Computed values

| compound | space group | system | theory | remark | result |
|---|---|---|---|---|---|
| amorphous indium gallium oxide with an atomic In:Ga ratio of 1:5 | - | O atom (bonded to 3 Ga at 1.83 to 2.04 Å) (the lower in coupling of 2 such), undefected host, quenched structure no. 3 | r²SCAN | such values missed their lab check; a learned potential made the glass | C_Q (e²qQ/h) of ¹⁷O 5.50 MHz; η (EFG) 0.23 |
| gas-phase oxidative addition of HCl to the rhodium complex Rh(hfac)(CO)₂, yielding RhH(hfac)Cl(CO)₂ | - | hfac: hexafluoroacetylacetonate | transition-state theory with Eckart tunneling on ωB97M-V//ωB97X-D3(BJ) | this method missed its lab check on rates; may be far slower at low pressure | high-pressure-limit log₁₀(reaction efficiency per collision) at 100 °C -16.9; high-pressure-limit log₁₀(reaction efficiency per collision) at 200 °C -14.1; high-pressure-limit log₁₀(reaction efficiency per collision) at 300 °C -12.3; high-pressure-limit log₁₀(reaction efficiency per collision) at 400 °C -11.0 |
| AlN | - | substitutional C impurity at the N site adjacent to a substitutional Li impurity at the Al site, charge 0, spin 1/2, about Cs symmetry, nucleus: Al with 3 N at 1.87 to 1.89 Å and 1 C at 2.21 Å, 2.21 Å from the atom with the most spin, mean of 2 alike | PBEsol on HSE06 geometries | this charge is never the stable one | ²⁷Al quadrupolar coupling constant 12.2 MHz; atomic spin population (Voronoi partitioning) 0.050 electrons |
| o-HfO₂ | Pca2₁, orthorhombic | substitutional Ti impurity at the Hf site, charge +2, spin 1, about C1 symmetry, nucleus: Ti with 7 O at 1.91 to 2.25 Å, part of the defect, 2.25 Å from the atom with the most spin | r²SCAN on HSE06 geometries | a lower, rearranged state exists; the electron may be partly the host's own | atomic spin population (Voronoi partitioning) -0.052 electrons |